{"compound": "As3B4GaPSb", "space_group": "P1, triclinic", "method": "r2SCAN0", "calculated smallest direct gap [eV]": 3.202}
{"compound": "FeGe2Mg6", "space_group": "P-62m, hexagonal", "method": "r²SCAN", "volume [Å³ per atom]": 18.8}
{"compound": "MnMoTaV", "space_group": "P42/mmc, tetragonal", "method": "GGA-PBEsol", "density of states within about 0.2 eV of the Fermi level [states/eV per atom]": 0.665}
{"compound": "CoHfMnSn", "space_group": "F-43m, cubic", "method": "PET-OMat-S (machine-learned potential)", "bulk modulus [GPa]": 168}
{"compound": "W2Co2NiRh", "space_group": "C2", "system": "+0.8% biaxial strain in the (001) plane", "method": "PET-OMAD-S (machine-learned potential)", "energy relative to the unstrained cell [meV/atom]": 2.532, "mean in-plane stress, positive in tension [GPa]": 3.994}
{"compound": "Ga5In2P7", "space_group": "R3m, rhombohedral", "system": "+1.5% uniaxial deformation along [0001]", "method": "GGA-PBEsol", "calculated band gap [eV]": 0.80}
{"compound": "Pb4S6SeSn3", "space_group": "Cm, monoclinic", "system": "pressure: 2 GPa", "method": "r²SCAN", "volume [Å³ per atom]": 25.4}
{"compound": "Al4AsInSb4", "space_group": "Imm2, orthorhombic", "method": "mBJ", "hole mass (harmonic mean over directions) [m_e]": 0.225}
{"compound": "strontium zirconium selenide", "space_group": "Pnma, orthorhombic", "system": "+1% uniaxial deformation along [001]", "method": "HSE12s", "calculated smallest direct gap [eV]": 0.856}
{"compound": "BiCoRh2", "space_group": "I4/mmm, tetragonal", "system": "FM configuration", "method": "HSE12s", "calculated band gap [eV]": 0.00}
{"compound": "Br6In2RbY", "space_group": "R3, rhombohedral", "method": "r²SCAN", "calculated smallest direct gap [eV]": 3.692}
{"compound": "fergusonite lutetium orthotantalate", "space_group": "C2/c, monoclinic", "system": "biaxially strained by +2% in the (100) plane, cell otherwise fixed", "method": "HSE", "calculated smallest direct gap [eV]": 5.911, "hole mass (harmonic mean over directions) [m_e]": 1.670, "energy relative to the unstrained cell [meV/atom]": 11.08, "mean in-plane stress, positive in tension [GPa]": 7.189}
{"compound": "C6H5IN2", "space_group": "P-1, triclinic", "method": "PET-MAD-S 1.6+D3(BJ) (machine-learned potential)", "lowest optical phonon at the zone centre (negative if imaginary) [cm⁻¹]": 52.93}
{"compound": "AgCo4Nb2W", "space_group": "Pmmm, orthorhombic", "system": "+1.5% uniaxial deformation along [100]", "method": "GGA-PBEsol", "volume [Å³ per atom]": 13.2}
{"compound": "Ir2Pb7Sn", "space_group": "Cm, monoclinic", "system": "(001)-plane biaxial strain: +1%", "method": "GGA-PBEsol", "density of states within about 0.2 eV of the Fermi level [states/eV per atom]": 0.454, "energy relative to the unstrained cell [meV/atom]": 2.251, "mean in-plane stress, positive in tension [GPa]": 1.361}
{"compound": "carbon dioxide phase III", "system": "-2.4% uniaxial deformation along [100]", "method": "HSE06+D3", "calculated smallest direct gap [eV]": 8.807, "hole mass (harmonic mean over directions) [m_e]": 2.906}